First-principles data

Q: What does DFT (r2SCAN) give for Ca1 Cu1 P1 [#194] (wavelength: 827, thickness: 10)?
A: The total solar absorptance of a smooth, flat surface is 60 %, the light transmittance τv of a layer of thickness 10 nm under daylight illumination is 22 %, the spectral width of the hyperbolic region is 0.00 eV and the polarization-dependent reflectance difference (827 nm) is 3 points.